* GaN(0001), with three Cl for every four top Ga atoms, top Ga atom (originally bonded to 3 N and 2 Cl) carrying 1 OCH3 (the surface has 1 Cl fewer), 1.05 nm² cell: r2SCAN+rVV10 (remark: the polar slab has an unscreened field) q_Bader(Ga) 1.74 e, total ligand charge from Bader analysis -0.63 e, distance the Ga atom is displaced outwards -0.03 Å, shortest Ga–surface bond length 1.94 Å, number of remaining Ga–surface bonds 3
* GaF₃(011̄2) surface at its five-coordinated site, top Ga atom (originally bonded to 5 F) carrying 2 N2H4, 2.01 nm² slab cell: r2SCAN+rVV10 (remark: a state may be metastable) q_Bader(Ga) 2.10 e, total ligand charge from Bader analysis 0.48 e, distance the Ga atom is displaced outwards 0.29 Å, shortest Ga–surface bond length 1.88 Å, number of remaining Ga–surface bonds 4